{"formula": "MnRu₅", "sg": "No. 38", "xc": "SevenNet-l3i5 (machine-learned potential)", "atomic volume [Å3/atom]": 13.6}
{"formula": "TiSnS₃Se", "sg": "No. 156", "case": "neutral vacancy on the sulfur sublattice (site 2 of 6), 36-atom host supercell", "xc": "LDA", "calculated energy gap between occupied and unoccupied states [eV]": 0.000}
{"formula": "SrBeSbH (112̄0) surface", "sg": "No. 156", "case": "4.2-Å-thick slab", "xc": "GGA-PBEsol", "CBM depth below vacuum [eV]": 3.06}
{"formula": "AgCrO₃F", "sg": "No. 12", "case": "nitrogen dopant on an oxygen site (1-fold site), 8.33% N-doped", "xc": "HSE06+D3(BJ)", "remark": "doubtful", "calculated widest band gap in the vicinity of the Fermi level [eV]": 1.450}